First-principles data

We ran DFT-PBEsol on a 2D form of ordered W0.5Mo0.5SeS0.5Te0.5 and found that its energy of mixing from WMoS3Te and WMoSe3Te as such sheets is 7.275 meV/atom.